crystal & space group & method & result \\
\hline
beta-Ag$_{3}$SBr & - & an independent-particle absorption spectrum (r²SCAN+rVV10, shifted to HSE06's gap) & electronic permittivity by independent particles 5.66; spread of the onset of absorption between polarisations 0.00 eV; computed height of the onset of absorption above the band gap 1.17 eV \\
Al$_{3}$BeCa & I4mm & a learned potential, harmonic, on a structure that the potential relaxed and DFT didn't & lowest optical phonon at Γ (negative if imaginary) by a learned potential 183 cm⁻¹; highest phonon at Γ without the LO shift by a learned potential 526 cm⁻¹; lowest phonon among the waves that double the cell (negative if imaginary) by a learned potential 122 cm⁻¹; most imaginary phonon (negative, or 0 if there is none) by a learned potential 0 cm⁻¹; top of the phonon spectrum by a learned potential 526 cm⁻¹; mean phonon frequency by a learned potential 265 cm⁻¹ \\